Si dangling bond backed by two Si and one Ge near the SiO2/Si0.5Ge0.5(001) interface, with the Si0.5Ge0.5 strained to Si, 0.8 Å into the Si0.5Ge0.5 from interface 2, total charge 0, reaction: Si-H + HF → Si-F + H2 / RPBE (remark: one path at one site in one model; the reactants have a lower arrangement; not checked against measurements) / initial-state energy relative to the isolated neutral passivated site and gas-phase HF: 0.51 eV